Computed values

Crystal & Symmetry & Case & Method & Remark & Result \\
\hline
the gas-phase dissociation AlMe2(nPr)⁻ → AlMe2 + nPr⁻ & - & - & ωB97M-V//ωB97X-D3(BJ) & not checked against measurements; the ion is at best metastable & ΔE of dissociation at 0 K 3.35 eV \\
amorphous In-Ga-Zn-O (In:Ga:Zn = 3:1:2) & - & Zn atom (bonded to 4 O; 3.67 Å from the defect) at interstitial H (charge -1; as a hydroxyl; nearest metals In at 2.6 Å, In at 2.7 Å, In at 3.0 Å, In at 3.0 Å and In at 3.1 Å) & HSE06 on r2SCAN geometries & such values missed their lab check; a learned potential made the glass; the structure isn't a minimum in HSE06; it may ionize in a larger cell; metals trap two of the electrons, and in HSE06 such forms are almost never as stable as charge +1; includes a lasting rearrangement of the glass & ⁶⁷Zn NQCC (C_Q) 32.7 MHz \\
alpha-Al2O3 & R-3c & Bi replacing Al, neutral, 1e20 defects/cm³ & HSE06 (partly with r2SCAN force constants) + T-matrix and Boltzmann transport & the same calculation in r2SCAN missed its lab check & mean phonon scattering rate at 2 THz due solely to defect-induced IFC changes 0.82 ns⁻¹; mean phonon scattering rate at 3 THz due solely to defect-induced IFC changes 4.4 ns⁻¹; mean phonon scattering rate at 4 THz due solely to defect-induced IFC changes 16 ns⁻¹; mean phonon scattering rate at 6 THz due solely to defect-induced IFC changes 170 ns⁻¹; mean phonon scattering rate at 8 THz due solely to defect-induced IFC changes 180 ns⁻¹; mean phonon scattering rate at 12 THz due solely to defect-induced IFC changes 200 ns⁻¹ \\
AlH(CH3)Cl/Al3Ta(110) (Al-terminated) & - & - & rev-vdW-DF2 & this method missed its lab check on binding energies & harmonic free energy of adsorption at 10 Pa and 200 °C -0.65 eV; harmonic free energy of adsorption at 10 Pa and 300 °C -0.38 eV; harmonic free energy of adsorption at 10 Pa and 400 °C -0.11 eV \\
AlMe2Cl adsorbed on the bare Re(0001) surface & - & coverage 0.95 × 10¹⁴ cm⁻², molecular state & r2SCAN+rVV10 & at best metastable, as a reacted form is lower in r2SCAN+rVV10 & E_def(surface) 0.21 eV; adsorbate preparation energy 1.47 eV; interaction term of the adsorption energy, with adsorbate and surface in their deformed geometries -3.91 eV; adsorption energy contribution from nonlocal vdW correlation -0.59 eV \\
Si0.5Ge0.5(100)-(2×1) precovered with 1 ML H (one per dimer atom), after adsorptive uptake of 19.6 O/nm² & - & removal of one surface atom as SiO(g), cell area 1.23 nm² & HSE06//r2SCAN+rVV10 & not checked against measurements; a rebuilt layer, which a real surface needn't reach; an upper bound; one random arrangement of the alloy & removal energy of the most easily removed site found, with surface species providing any ligands 4.42 eV \\
H3O⁺-mediated hydrolysis of the Si–C bond of the SiC or SiCO model cluster Si(OH)F2-CH2SiH3 in water & - & extra explicit waters: 3, etchant: 1 M, mechanism: associative & DLPNO-CCSD(T)/CBS//B3LYP-D4 plus ωB97M-V/SMD solvation & this method missed its lab check; probably too high, as the hydronium must stay beside the bond & Gibbs energy of activation at 25 °C taken as the largest increase from the reactants or any preceding minimum 201.1 kJ/mol; log10 of the pseudo-first-order Eyring rate constant per bond in s⁻¹ at 25 °C and 1 mol/L etchant -22.4 \\
β-ZrF4(100) & - & ligand transfer F* + AlCl2(CH3) → Cl* + AlFCl(CH3), which hands Cl to a top Zr atom (originally bonded to 6 F), 1.54 nm² cell & rev-vdW-DF2//r2SCAN+rVV10 & r2SCAN+rVV10 missed its lab check on barriers; a higher saddle may lie on the way & forward activation barrier starting from the adsorbed reactant 0.02 eV; transition-state energy vs. reactants at infinite separation -1.34 eV; reverse activation energy from the adsorbed products 0.16 eV; overall barrier including desorption (largest rise from any state to a later one) 1.52 eV \\
perovskite SrTiO3 with 1 Ti replaced by Nb and 1 O by N in a supercell of 8 formula units & - & lowest-energy config. found, stress = 0, SG P1, pseudocubic a ≤ b ≤ c, single domain, 0 K, const. strain & PBEsol & the same calculation in r2SCAN+rVV10 missed its lab check; a very soft mode makes the permittivity uncertain along one axis; the cell is polar, so this may be a frozen ferroelectric's response; omits the quantum motion that keeps real SrTiO3 non-polar & lowest principal value of the static dielectric constant κ 80.1; middle eigenvalue of ε_static 144; static dielectric constant εs (largest principal component) 264 \\
CH3OH* → CH3* + OH* on Rh(111) precovered with 6.0 Cl atoms/nm² & - & A = 1.01 nm² & harmonic transition-state theory on rev-vdW-DF2 & this method missed its lab check on clean surfaces' barriers & decadic logarithm of the forward rate coefficient in s⁻¹ at 200 °C -6.0; decadic logarithm of the forward rate coefficient in s⁻¹ at 300 °C -2.8; decadic logarithm of the forward rate coefficient in s⁻¹ at 400 °C -0.6; log10(k_rev/s⁻¹) at 300 °C, per site at unit coverages -0.9; log10 of the reactive sticking probability at 300 °C, assuming no blocking by the layer -13.4 \\
TiCl4 adsorbed on the hydroxylated monoclinic ZrO2 (001) surface (7.5 bridging OH/nm²) & - & coverage 0.93 × 10¹⁴ cm⁻², molecular state & r2SCAN+rVV10 & not checked against measurements; at best metastable, as a reacted form is lower in r2SCAN+rVV10 & E_ads (negative for stable adsorption) -2.15 eV \\
TiN(111), with a full layer of O in the places of the next N, and H on one O in three versus amorphous HfO2 with 6.7 OH per nm² & - & initial uptake of MoO2Cl2 after the inhibitor acetylacetone (enol) (100 Pa; a layer with a one-molecule gap in each cell wherever it stays), precursor at 10 Pa & transition-state theory on optB88-vdW//r2SCAN+rVV10 (no better than guessing on published processes) & r2SCAN+rVV10 missed its lab check on sticking probabilities; first steps on ideal surfaces, not a film's selectivity; one patch of a glass that a learned potential made; the limits are for a further step that takes 1 s or no time; this approach missed its lab check on selectivity; uptake on HfO2 is rough; uptake on oxidised TiN is rough & lower limit of log10 of the uptake rate on oxidised TiN over that on HfO2 at 250 °C -1.2; log10(rox-TiN/r_HfO2) upper bound (250 °C) 0.0 \\
m-HfO2(-111) chlorinated to 9.2 Cl per nm² & - & reaction Hf* + 4 Cl* + 3 Hacac(g) → Hf vacancy + HfCl(acac)3(g) + 3 HCl(g) at a top Hf atom (originally bonded to 4 O and 3 Cl), cell area 1.31 nm² & RPBE//r2SCAN+rVV10 & r2SCAN+rVV10 missed its lab check on which materials etch; includes the strain of a crowded layer; may include a rearrangement of the surface & overall ΔE per removed atom -2.14 eV \\
amorphous In-Ga-Zn-O (In:Ga:Zn = 1:1:4) & - & O atom (bonded to 1 In and 3 Zn; 3.04 Å from the defect) at an O vacancy (charge 0; the missing O was bonded to 4 Zn; nearest metals Zn at 1.7 Å, Zn at 1.9 Å, Zn at 1.9 Å, Zn at 3.0 Å and In at 3.4 Å) & r²SCAN & not checked against measurements; a learned potential made the glass; with the core hole its sign may differ & initial-state O 1s core-level binding energy shift relative to the O average in the defect-free film 0.20 eV; initial-state O 1s core-level binding energy shift relative to the same atom in the defect-free structure -0.09 eV \\
surface reaction CH2CHCH2* + O* ⟶ CH2CHCH* + OH* on the Ni(111) slab & - & - & optB88-vdW//rev-vdW-DF2 & not checked against measurements & surface reaction energy ΔE, each adsorbate in its own cell 0.23 eV \\
gaseous Ru(CO)3(PF3)⁺ & - & doublet, cation of: tricarbonyl(trifluorophosphine)ruthenium & ωB97X-D3(BJ) & - & largest carbon–ruthenium–phosphorus bond angle 179 ° \\
an isolated pair of neutral Ga and Tl atoms & - & lowest electronic state found, head-on collision, by centre-of-mass energy & scalar-relativistic CCSD(T) & not checked against measurements & closest-approach distance at 300 eV 0.925 Å \\
TiSi2 & Fddd & interstitial N, most stable site, N next to 2 Si and 1 Ti, N taken from N2 gas & PBEsol on rescaled r2SCAN geometries & not checked against measurements & heat of solution without zero-point correction 0.49 eV; zero-point-corrected dissolution energy (zero-point term from r²SCAN) 0.53 eV \\
the reaction Al(CH3CH(CH2)CH3)Cl2* → Al(CH3CH(CH2)CH3)Cl* + Cl* on Al/Ni-terminated NiAl(110) & - & - & r2SCAN+rVV10//rev-vdW-DF2 & the same calculation in rev-vdW-DF2 missed its lab check & Ea from the adsorbed reactant 0.40 eV; ETS relative to the gas-phase reactant -1.51 eV \\
polar orthorhombic (Pca21) Hf0.5Zr0.5O2 with Ga on 6.25% of the cation sites and compensating vacancies on 1.56% of the O sites & - & ε_biax = 0%, (111) film, one Hf15Zr15Ga2O63 SQS, monodomain, axes: 1 long, 3 along P (P = 0 in fluorite) & r²SCAN & not checked against measurements & piezoelectric stress constant e33 -1.18 C/m²; piezoelectric stress constant e31 -1.85 C/m²; piezoelectric stress constant e32 -1.62 C/m²; piezoelectric stress constant e15 -0.31 C/m²; piezoelectric stress constant e24 0.87 C/m² \\
free-standing rs-ZnO(110) (bulk space group Fm-3m, thickness of 16 cation layers) & - & clean slab & r2SCAN+rVV10 & not checked against measurements & average Bader charge per cation in cation layer 1 from each surface, both sides averaged 1.23 e; average Bader charge per cation in cation layer 2 from each surface, both sides averaged 1.30 e; average Bader charge per cation in cation layer 3 from each surface, both sides averaged 1.32 e; average Bader charge per cation in cation layer 4 from each surface, both sides averaged 1.32 e; average Bader charge per cation in cation layer 5 from each surface, both sides averaged 1.32 e; average Bader charge per cation in cation layer 6 from each surface, both sides averaged 1.32 e \\
OH-terminated amorphous TiO2 (4.1 OH nm⁻²) & - & tetrakis(dimethylamido)titanium adsorbed on a full inhibitor layer of (dimethylamino)trimethylsilane (bound by SiMe3(NMe2) + H* → SiC3H9* + C2H7N; 3.4 per nm²), supercell area of 1.46 nm² & optB88-vdW//r2SCAN+rVV10 & not checked against measurements; one patch of a glass that a learned potential made & energy change on adsorption of the intact molecule (negative if bound) -0.90 eV \\
(110)-oriented silicon with hydrogen surface termination outside the reaction site & - & band of the Si-C stretch of CH3 bonded to Si (mixed with the wag of SiH2 bonded to C and Si; one mode per cell) at the reacting site after the step SiH3CH3(g) → SiH2CH3* + H* (at two bonded surface atoms (bare Si and bare Si)), simulation cell of 1.3 nm² & rev-vdW-DF2 & the product may have lower forms & average bond length for the stretching mode 1.886 Å \\
alpha-quartz SiO2 & - & As–Ge complex (AsSi–GeSi), in the q = +1 charge state & r²SCAN & - & net Bader charge of one oxygen atom located 0.7 Å from the centre of the defect -1.19 e; Bader charge of one O atom 2.3 Å from the defect center (lower value of the 2 types at that distance) -1.44 e; O QTAIM charge (single atom, 2.3 Å from the defect centre, higher-valued of 2 site types there) -1.33 e; Bader charge of one O atom 2.7 Å from the defect center (lower value of the 2 types at that distance) -1.44 e; O QTAIM charge (single atom, 2.7 Å from the defect centre, higher-valued of 2 site types there) -1.33 e; Bader charge of one O atom 2.9 Å from the defect center (lower value of the 2 types at that distance) -1.43 e \\
amorphous In-Ga-Zn oxide (In:Ga:Zn = 5:1:3) & - & O atom (bonded to 3 In and 1 Zn; 3.40 Å from the defect) at an O vacancy holding one H (charge -1; as H on metal; the missing O was bonded to 1 Ga and 2 Zn; nearest metals In at 1.6 Å, In at 1.8 Å, Zn at 1.9 Å, Zn at 3.5 Å and In at 3.6 Å) & LAK on r2SCAN geometries & such values missed their lab check; a learned potential made the glass; it may ionize in a larger cell; metals trap two of the electrons, and in HSE06 such forms are almost never as stable as charge +1 & C_Q(¹⁷O) 1.71 MHz \\
a-SiCN:H with 39 at.% H (modeled as Si36N22C28H54) & - & reaction Si-N + NH3 → Si-NH2 + H-N of one molecule with one Si-N bond, one representative reaction site, r(Si–N) = 1.72 Å, first shell of attacked Si: 3 N + 1 C, of leaving N: 1 H + 2 Si, at 118° and 128° from the N–Si bond & rev-vdW-DF2 on r2SCAN+rVV10 geometries & the same calculation in r2SCAN+rVV10 missed its lab check on reaction energies; the glass is a bond-switching model; other bonds change too & reaction energy relative to the gas-phase molecule and the pristine glass (negative = exothermic) 0.73 eV \\
clean (111) facet of Cu & - & H2O adsorbed on a full inhibitor layer of ethanethiol (bound by EtSH → C2H5S* + ½ H2; 6.1 per nm²), supercell area of 1.48 nm² & r2SCAN+rVV10 & this method missed its lab check on layers' densities and losses & energy change on adsorption of the intact molecule (negative if bound) -0.14 eV \\
bare MgO(100) & - & surface Mg atom (bonded to H and 5 O; 0.1 Å above the adsorbate-free surface's top heavy atom; one of 3 alike) beside reacted trisilylamine (rearranged), coverage 0.71 per nm² & r2SCAN ΔSCF on r2SCAN+rVV10 geometries & its lab check passed, but had no case like this; other products may be lower & XPS chemical shift of Mg 2p3/2 from the substrate component 0.42 eV; Mg 2p3/2 core-level shift excluding final-state screening, relative to the same line of the substrate 0.32 eV; final-state (screening) contribution to the Mg 2p3/2 binding energy shift from the substrate line 0.10 eV \\
clean (0001) facet of Ru & - & reaction HfCp2Cl2 → C10H9Cl2Hf* + H* (by C-H scission; HfCp2Cl2 = dichlorobis(cyclopentadienyl)hafnium) at a full inhibitor layer of bis(dimethylamino)dimethylsilane (bound by SiMe2(NMe2)2 → SiC6H17N2* + ½ H2; 1.9 per nm²), supercell area of 1.57 nm² & r2SCAN+rVV10 & not checked against measurements; an unconfirmed saddle; the inhibitors move aside, over an unknown barrier & ETS − E(separated reactants) 0.75 eV; ETS − EIS, with the adsorbed state as initial state (IS) 1.41 eV; change in transition-state energy on inhibition, inhibited minus uninhibited, most favourable site on each surface 2.85 eV \\
tetragonal (P42/nmc) Hf0.5Zr0.5O2 doped with W on 6.25% of the cation sites and charge-compensating vacancies on 3.12% of the cation sites & - & stress-free, Zr15Hf14W2O64 SQS supercell, one configuration & PBEsol & not checked against measurements; the tetragonal cell is distorted, and is tetragonal only on average & min(apc, bpc, cpc) 5.068 Å; intermediate axis length of the pseudocubic unit cell 5.077 Å; longest pseudocubic lattice parameter 5.200 Å \\
amorphous InGaZnO4 & - & In atom (neighbours O at 2.09, 2.10, 2.11, 2.18 and 2.30 Å; nearest metal Ga at 2.99 Å; 5.13 Å from the defect) at an O vacancy (charge +1; the missing O was bonded to 1 In, 2 Ga and 1 Zn; nearest metals Ga at 2.0 Å, In at 2.4 Å, Ga at 2.5 Å, Ga at 2.8 Å and Zn at 2.9 Å) & HSE06 on r2SCAN geometries & a learned potential made the glass; it may ionize in a larger cell; this form is never the stable one in HSE06 & local s spin magnetization inside the PAW sphere 0.006 electrons; p-electron spin moment of the atom within its PAW sphere 0.004 electrons; on-site d spin population (PAW sphere) 0.002 electrons \\
Te-doped 3C-SiC (F-43m) with 3.7% of the Si sites substituted (1.8×10²¹ cm⁻³) & - & regular array of uncharged dopant atoms, r2SCAN-optimized cell of the undoped host, site point group -43m, spin-orbit effects omitted & HSE06 on r2SCAN geometries & not checked against measurements; another form is close in energy, and other methods may prefer it; the Fermi level is uncertain & Fermi level relative to the conduction band minimum 1.084 eV \\